## hexagonal Mn3Ge
r2SCAN meta-GGA results
D(E) averaged from about 0.2 eV below to about 0.2 eV above EF: 0.724 states/eV per atom
largest local spin magnetic moment μ_spin: 3.513 Bohr magnetons
measured: ordered moment = 2.4 μB (D0_19, for Mn, 77 K, composition Mn3.4Ge)